| formula | space group | case | method | remark | result |
|---|---|---|---|---|---|
| Si–H oxidation reaction of Si(OH)2F-H with the HO2⁻ ion in aqueous solution | - | 3 further explicit waters, etchant at 1 mol/L, multistep oxidation | ωB97M-V/SMD//B3LYP-D4 | this method missed its lab check; probably too high, as this functional overestimates saddles with a long O-O bond | gas-phase electronic contribution to the activation free energy at 25 °C 52.0 kJ mol⁻¹; continuum solvation component of the Gibbs free energy barrier at 25 °C 31.9 kJ mol⁻¹; vibrational zero-point term in the activation Gibbs energy at T = 25 °C -10.8 kJ mol⁻¹; ΔH_therm contribution to ΔG‡(25 °C) 0.9 kJ mol⁻¹; −TΔS‡ at 25 °C -3.8 kJ mol⁻¹ |
| amorphous phase of In-Ga-Zn-O with 2:1:1 cation stoichiometry | - | In atom (bonded to 6 O at 2.03 to 2.22 Å), defect-free, quenched sample 3 | DFT-r2SCAN | such values missed their lab check, which had only other elements; a learned potential made the glass | ¹¹⁵In nuclear quadrupole coupling constant (C_Q) -118 MHz; EFG asymmetry parameter η 0.65 |
| NiAl | Pm-3m | Au on Ni's site, rich limits set by the pure elements or spontaneous vacancies, ignoring other compounds | DFT-r2SCAN | not checked against measurements | dissolution energy of Au from bulk Au (Ni-rich) 1.17 eV; dissolution energy of Au from bulk Au (Al-rich) 0.12 eV |
| zinc-blende gallium(III) arsenide | F-43m, #216 | substitutional phosphorus impurity at the gallium site (P_Ga), in its lowest form at each charge | DD-r²SCAN | - | ε(2+/1+) − E_v 0.65 eV; ∂(ε(+2/+1) − E_VBM)/∂P 13 meV/GPa; pressure derivative of the (+2/+1) level depth below the conduction-band minimum 101 meV/GPa |
| moly disilicide | I4/mmm, #139 | freestanding 0.59-nm-thick (101)-oriented thin film, 6 atomic layers, both faces Si-terminated and cut 0.99 Å above the next Mo layer, with 7.4 H atoms/nm² adsorbed in an ordered layer on the top face, 300 K, current along [010] | DFT-r2SCAN | not checked against measurements | width-normalized ballistic conductance 3.18 G₀/nm; area-normalized ballistic conductance 0.416 ×10¹⁵ S/m²; Sharvin conductance per unit area relative to the bulk value 3.84; bulk-normalized conductivity (CRTA, same τ as bulk) 2.65; fraction of the adsorbate-free film's ballistic conductance along the same lattice direction 0.639 |
| iPr-dad adsorbed on Ni(111) | - | iPr-dad: 1,4-diisopropyl-1,4-diazabutadiene | rev-vdW-DF2 | this method missed its lab check on binding energies | adsorption free energy in the harmonic approximation at 200 °C and 10 Pa -1.12 eV; adsorption free energy in the harmonic approximation at 300 °C and 10 Pa -0.80 eV; adsorption free energy in the harmonic approximation at 400 °C and 10 Pa -0.48 eV |
| the gas-phase dissociative ionization e⁻ + InH3(C2H4) → InH3⁺ (as loosely held pieces) + C2H4 + 2 e⁻ | - | - | PBE0-D3(BJ)//ωB97X-D3(BJ) | not checked against measurements | thermodynamic energy threshold E_thr at 0 K 9.81 eV |
| non-crystalline In2O3 | - | O atom (bonded to 4 In; 3.31 Å from the defect) at interstitial H (charge +1; as a hydroxyl; nearest metals In at 2.5 Å, In at 2.5 Å, In at 2.6 Å, In at 2.7 Å and In at 2.8 Å) | HSE06 on r²SCAN geometries | such values missed their lab check; a learned potential made the glass | NQCC C_Q for ¹⁷O -1.77 MHz |
| dissociation of adsorbed AlF2I into adsorbed AlFI and F on the Al/Co-terminated CoAl(110) surface | - | - | harmonic transition-state theory on optB88-vdW//rev-vdW-DF2 | the same calculation in rev-vdW-DF2 missed its lab check on barriers; a bond is so stretched that an adsorbate may be little more than its pieces | log10 of the site-normalized backward rate constant in s⁻¹ at unit coverages, 300 °C 4.9 |
| pseudomorphic Mo overlayer on bare θ-TaN(0001)-Ta | - | - | DFT-PBEsol | the same calculation in r2SCAN+rVV10 missed its lab check on wetting | ΔE_f (ML 1) per atom vs. unstrained bulk metal, negative for wetting 0.25 eV; formation energy per atom of monolayer 2 relative to the unstrained bulk metal 0.13 eV; formation energy per atom of monolayer 3 relative to the unstrained bulk metal 0.34 eV; surface energy change Δγ at 1 ML, with the film metal referenced to its bulk 0.53 J m-2; cohesive energy per atom of the first monolayer on the substrate, including film–substrate bonding, vs. free atoms (positive = bound) 6.87 eV |
| SiF2N(CH3)2* → SiFN(CH3)2* + F* step on the Si-terminated RhSi(011) slab (MnP prototype, axes b < a < c) | - | - | rev-vdW-DF2 | this method missed its lab check | E_a from the adsorbed reactant 0.62 eV |
| Al5W | P6_322, #182 | 0.2 at.% excess Al | RPBE + transition-state theory with r²SCAN vibrations | the same calculation in r2SCAN missed its lab check on diffusion in compounds; a lower path may exist | E_a of the formula-unit net-transport diffusivity (not tracer) at 300 °C, ⊥ c 4.66 eV; log10 D of whole formula units (D in cm²/s, net transport, not tracer) at 100 °C, perpendicular to the c axis -64.3; log10 D of whole formula units (D in cm²/s, net transport, not tracer) at 300 °C, perpendicular to the c axis -42.4; log10 D of whole formula units (D in cm²/s, net transport, not tracer) at 400 °C, perpendicular to the c axis -36.3 |
| polar orthorhombic (Pca2_1) HfO2, Ce on 12.5% of cation sites, dopants filling adjacent cation planes in turn, planes normal to the polar phase's c axis | - | stress-free, Hf28Ce4O64 cell, uniform polarization reversal through the tetragonal structure | DFT-r2SCAN | not checked against measurements | polarisation switching barrier 53.1 meV per formula unit; E_reversed − E_initial (dopants fixed in place) 0.0 meV per formula unit; spontaneous polarization P_s (half the switched charge along c) 46.5 μC/cm² |
| the gas-phase reaction RhCl(CO)2 → Rh(CO)2 + Cl | - | - | r²SCAN-D4//PBE0-D3(BJ) | not checked against measurements | reaction enthalpy for bond cleavage at 298 K 373.0 kJ mol⁻¹ |
| adsorbate-free W (110) facet | - | Si atom (in C5H16NSi2; bonded to N and 3 C) of reacted SiMe3(NHSiMe3) (split into C5H16NSi2 (on W) and CH3 (on W)), coverage 0.88 per nm² | r²SCAN ΔSCF on r²SCAN+rVV10 geometries | its lab check passed, but had no case like this; other products may be lower | Si 2p3/2 core-electron binding energy (CEBE) from E_F on a scale anchored to one measured line 101.05 eV |
| zinc-blende Si0.5Ge0.5 | - | phosphorus-fluorine pair (P_Si–F_i), an ordered alloy, charge 0, atom: Ge with 3 Si at 2.41 to 2.43 Å, 1 P at 2.44 Å and 1 F at 2.94 Å, 2.4 Å from the defect | HSE06 ΔSCF on r²SCAN geometries | such values missed their lab check; one k-point can split like atoms by about 0.3 eV | Ge 2p core-level binding energy shift from the defect-free crystal 0.42 eV |
| solid Ru(C13H19)2 (C13H19 has SMILES C=C(C)[CH-]C1=CCC2CC1C2(C)C) | - | molecular crystal, space group P21, 2 formula units per primitive cell, hypothetical packing copied from the Fe analogue | rev-vdW-DF2 | - | average ruthenium–carbon bond length 2.218 Å; nearest H–H distance between neighbouring molecules 2.02 Å; smallest intermolecular C–H separation 2.69 Å; nearest C–C distance between neighbouring molecules 3.58 Å |
| bare (0001)-oriented Ru | - | band of the Ru-S stretch of S bonded to C and three Ru (mixed with the skeletal bend at Ru bonded to 9 Ru and S; skeletal bend at S bonded to C and three Ru; the higher in wavenumber of 2 such; one mode per cell) at the reacting site after the step EtSH → SEt* + H* (EtSH dissociates at a bond to H), 1.0 nm² cell | r²SCAN+rVV10 | such values missed their lab check in r2SCAN+rVV10; the product may have lower forms | band position (harmonic approximation) 399 cm⁻¹; harmonic wavenumber after deuteration (H → D) 374 cm⁻¹ |
| product complex of the gas-phase protolysis Cu(Me-amd) + HI → CuI + HMe-amd | - | singlet; HMe-amd: N,N'-dimethylacetamidine, Me-amd: N,N'-dimethylacetamidinate | r²SCAN-D4//ωB97X-D3(BJ) | not checked against measurements | enthalpy at 298 K with respect to the infinitely separated reactants -317.9 kJ mol⁻¹ |
| BCl3 bound to hydroxylated monoclinic HfO2(-111), areal OH densities: terminal 2.3/nm², bridging 2.3/nm² | - | coverage 0.76 per nm², intact | HSE06-D3//r²SCAN+rVV10 | not checked against measurements; a bond of the surface opens | adsorption energy (negative if bound) -2.50 eV |
| the reaction RhCl(PF3)2* → Rh(PF3)2* + Cl* on Rh(111) precovered with 3.8 NH per nm² | - | 1.57 nm² cell | optB88-vdW//rev-vdW-DF2 | the same calculation in rev-vdW-DF2 missed its lab check on clean surfaces' barriers | apparent activation energy relative to the gas-phase reactant -3.02 eV; TS energy shift, covered minus clean surface, gas-referenced 0.31 eV |
| orthorhombic HfO2(100) on amorphous Al2O3 | - | O atom (bonded to 3 Hf at 2.04 to 2.15 Å; 5.8 Å into the orthorhombic HfO2 from the interface) in a stack | r²SCAN ΔSCF on HSE06 geometries | atoms' shifts narrowly missed their lab check; one small model of the interface | O 1s binding energy shift with respect to the average peak position within the orthorhombic HfO2 -0.14 eV |
| bare Ir(111) following sulfur adsorption, 5.2 × 10¹⁴ cm⁻² S added | - | reaction H2S(g) → S(surface) + H2(g), 0.76 nm² cell | RPBE//r²SCAN+rVV10 | r2SCAN+rVV10 missed its lab check | mean energy change of the reaction on going from zero to this coverage -1.68 eV |
| three-coordinated Si dangling-bond site (all three neighbours Si) near the interface of ZrO2/SiO2 on a Si(001) substrate | - | 0.7 Å into the Si from interface 4, the lower (001) face of Si against SiO2 | DFT-HSE06 | one site in one model; this method failed its lab check | optical (vertical) transition level ε_opt(0→-1) above the valence band edge of Si 1.10 eV; lattice relaxation energy following the vertical 0 → -1 transition 0.31 eV; optical (vertical) transition level ε_opt(-1→0) above the valence band edge of Si 0.38 eV; lattice relaxation energy following the vertical -1 → 0 transition 0.42 eV; mass-weighted atomic displacement on charge capture or emission, ΔQ (0/-1) 2.8 amu^½ Å |